[LDA] (010) monoclinic In2AsSb surface (C2/m, No. 12), 10.1 Å thick: N(E) within ~0.2 eV of EF = 0.333 states/eV per atom
[BLYP] (001) tetragonal WCr surface (P4/nmm, No. 129), 18.0 Å thick: N(E) within ~0.2 eV of EF = 0.906 states/eV per atom
[LDA+U+SOC] KErTe2 (R-3m) (remark: doubtful: the run may have ended in a false, metastable or unconverged electronic or spin state): N(E) within ~0.2 eV of EF = 0.651 states/eV per atom, maximum local spin moment = 2.802 Bohr magnetons, magnitude of the largest atomic orbital magnetic moment = 5.344 Bohr magnetons
[PBEsol] cubic EuHg (Pm-3m, No. 221) (remark: doubtful): N(E) within ~0.2 eV of EF = 1.637 states/eV per atom
[r2SCAN+SOC] tetragonal MoPt2Cu (P4/mmm, No. 123): N(E) within ~0.2 eV of EF = 0.536 states/eV per atom, mean Fermi velocity ⟨vF⟩ = 5.137 10⁵ m/s
[r2SCAN+rVV10] (100) tetragonal Mn2AlSi surface (I4/mmm, No. 139), 7.5 Å thick: N(E) within ~0.2 eV of EF = 0.333 states/eV per atom, spin polarization near EF = -32.76 %, maximum local spin moment = 3.558 Bohr magnetons
[r2SCAN+SOC] (110) tetragonal MoIr3Al2 surface (P4/mmm, No. 123), 6.1 Å thick: N(E) within ~0.2 eV of EF = 0.622 states/eV per atom
[PBEsol] Ir2Ni, film, in (001) orientation,, film thickness ~12 Å, {110}-oriented with respect to the parent cubic axes, Rh in place of the outermost Ir: N(E) within ~0.2 eV of EF = 1.485 states/eV per atom
[LDA] YSc2Te4 (C2/m), (001) surface, 12.8 Å film: N(E) within ~0.2 eV of EF = 0.571 states/eV per atom
[HSE06] (0001) rhombohedral ScPt2Zn2Ga2 surface (R-3m, No. 166), 6.9 Å thick: N(E) within ~0.2 eV of EF = 0.405 states/eV per atom
[HSEsol] (110) orthorhombic Ti3GeC surface (Cmcm, No. 63), 12.1 Å thick: N(E) within ~0.2 eV of EF = 0.493 states/eV per atom
[r2SCAN] (11-20) trigonal BaSrZn2SiSn surface (P3m1, No. 156), 6.7 Å thick: N(E) within ~0.2 eV of EF = 0.422 states/eV per atom
[HSE06] MgCo4Ga3 (R-3m), (11-20) surface, 6.1 Å film: N(E) within ~0.2 eV of EF = 0.240 states/eV per atom, spin polarization near EF = 26.66 %, maximum local spin moment = 1.796 Bohr magnetons
[r2SCAN] Hf2ZrNbN4 (P-6m2), (11-20) surface, 4.6 Å film: N(E) within ~0.2 eV of EF = 0.651 states/eV per atom
[SOGGA] (001) orthorhombic LaAgZn2 surface (Pnma, No. 62), 15.3 Å thick: N(E) within ~0.2 eV of EF = 0.787 states/eV per atom
[HSE06] tetragonal MgTaN2 (I41/amd, No. 141): N(E) within ~0.2 eV of EF = 0.170 states/eV per atom